hydroxylated monoclinic HfO2(-111) surface (2.3 terminal OH/nm², 2.3 bridging OH/nm²), surface Hf atom (bonded to 6 O, and to O of the adsorbate; 1.6 Å below the adsorbate-free surface's top heavy atom) beside intact adsorbed SiMe3(OEt), adsorption density 0.76 nm⁻² | r²SCAN+rVV10 | min. Hf-O bond distance 2.07 Å | longest Hf-O bond distance 2.22 Å | hafnium–oxygen bond distance to the adsorbate 2.40 Å